DFT results

An O atom (bonded to 3 Ga at 1.85 to 1.97 Å) (the lower in coupling of 2 such) in amorphous Ga-Zn-O with Ga:Zn = 5:1 (melt-quench model no. 2, without defects) was studied in LAK on r2SCAN geometries (remark: such values missed their lab check; a learned potential made the glass), where its ¹⁷O NMR quadrupolar coupling parameter C_Q equals 5.36 MHz.